DFT results

When Cr2NiAu (P4/mmm, No. 123) is calculated with PET-OMat-S (machine-learned potential), the GH is 100.5 GPa, the Young's modulus (Voigt–Reuss–Hill average) is 260.2 GPa, the maximum phonon frequency at Γ (simulation cell) is 292.2 cm-1, the Voigt-Reuss-Hill Poisson ratio ν_VRH is 0.294, the polycrystalline longitudinal sound velocity is 5.439 km s⁻¹ and the transverse acoustic velocity vT in polycrystalline form is 2.937 km s⁻¹.